First-principles data

HgPb₂STe₂ (P-3m1) | GGA-PBEsol | density of states within about 0.2 eV of the Fermi level: 0.159 states/eV per atom
AlCuZr₂ (I4/mmm) | HSE06 | density of states within about 0.2 eV of the Fermi level: 0.459 states/eV per atom | mean Fermi velocity: 4.077 10⁵ m/s
MgPd2Zn3 (P6/mmm) | rev-vdW-DF2 | density of states within about 0.2 eV of the Fermi level: 0.321 states/eV per atom
Cu₂Ge₂LaMg (P-3m1) | r²SCAN | density of states within about 0.2 eV of the Fermi level: 0.363 states/eV per atom | Drude plasma energy (mean over directions): 4.476 eV | Drude plasma energy (in the basal plane): 4.378 eV | Drude plasma energy (along c): 4.665 eV | resistivity times mean free path, ρλ (mean over directions): 16.10 10⁻¹⁶ Ω m² | resistivity times mean free path, ρλ (in the basal plane): 16.84 10⁻¹⁶ Ω m²
MoNi (Pmma) | GGA-PBEsol | density of states within about 0.2 eV of the Fermi level: 0.893 states/eV per atom | mean Fermi velocity: 3.245 10⁵ m/s
Ta₄W (R-3m), uniaxial [11-20] strain of -1.5% | r²SCAN | density of states within about 0.2 eV of the Fermi level: 1.014 states/eV per atom | energy relative to the unstrained cell: 2.130 meV/atom | uniaxial stress, positive in tension: -2.805 GPa
As₄CuZr₂ (P-4m2) | LDA (VWN) | density of states within about 0.2 eV of the Fermi level: 0.257 states/eV per atom
AgAuCaGe₂ (I-4m2) | BLYP | density of states within about 0.2 eV of the Fermi level: 0.329 states/eV per atom
GaRh₇ (Fm-3m), uniaxial [001] strain of +1.6% | r2SCAN+rVV10+SOC | density of states within about 0.2 eV of the Fermi level: 0.997 states/eV per atom | energy relative to the unstrained cell: 2.987 meV/atom | uniaxial stress, positive in tension: 4.254 GPa
CMn₃Pd (Pm-3m) | AM05+SOC (remark: not the ground state) | density of states within about 0.2 eV of the Fermi level: 0.677 states/eV per atom | largest spin moment on one atom: 2.909 μB | largest orbital moment on one atom, in size: 0.047 μB
PtZnZr (P-62m), at the lattice parameters of ZrPtAl | HSEsol | density of states within about 0.2 eV of the Fermi level: 0.564 states/eV per atom
AuTa₄ (I4/m) | LDA (VWN) | density of states within about 0.2 eV of the Fermi level: 0.868 states/eV per atom
Rh₇Ta (Fm-3m) | GGA-PBEsol | density of states within about 0.2 eV of the Fermi level: 0.970 states/eV per atom | shear modulus (Hill average): 164.3 GPa | Young's modulus (Hill average): 415.1 GPa | elastic constant C11: 451.6 GPa | elastic constant C12: 211.8 GPa | elastic constant C44: 203.0 GPa
Hf₂N₃Zr₂ (I4/mmm), at the lattice parameters of Hf₂Nb₂N₃ | optPBE-vdW | density of states within about 0.2 eV of the Fermi level: 0.491 states/eV per atom
GaPd₅Zr (P4/mmm) | HSE06 | density of states within about 0.2 eV of the Fermi level: 0.140 states/eV per atom
InSbSn (P6₃mc), uniaxial [0001] strain of -1.2% | r2SCAN+D3(BJ) (remark: doubtful) | density of states within about 0.2 eV of the Fermi level: 0.371 states/eV per atom
Al₄GeIr₅ (P4/mmm), uniaxial [110] strain of +2% | WC | density of states within about 0.2 eV of the Fermi level: 0.366 states/eV per atom
MgOSr₃ (Pm-3m) | HISS | density of states within about 0.2 eV of the Fermi level: 0.525 states/eV per atom
AuSi (Pnma) | TPSS | density of states within about 0.2 eV of the Fermi level: 0.433 states/eV per atom
AgNiTi₄ (P4/mmm), at the lattice parameters of Ti₄NiCu | vdW-DF3-opt2 | density of states within about 0.2 eV of the Fermi level: 0.578 states/eV per atom
NiAgBi4 (P4/mmm) | GGA-PBEsol | density of states within about 0.2 eV of the Fermi level: 0.379 states/eV per atom
TiCu2Al (Fm-3m), +1% biaxial strain in the (110) plane | r2SCAN+D3(BJ)-ATM | density of states within about 0.2 eV of the Fermi level: 0.399 states/eV per atom | mean Fermi velocity: 5.304 10⁵ m/s | energy relative to the unstrained cell: 2.472 meV/atom | mean in-plane stress, positive in tension: 2.953 GPa
kotulskite (PdTe) (P63/mmc), +0.5% biaxial strain in the (0001) plane | WC | density of states within about 0.2 eV of the Fermi level: 0.526 states/eV per atom | mean Fermi velocity: 5.735 10⁵ m/s
CuSr₂ (Pnnm) | WC | density of states within about 0.2 eV of the Fermi level: 0.663 states/eV per atom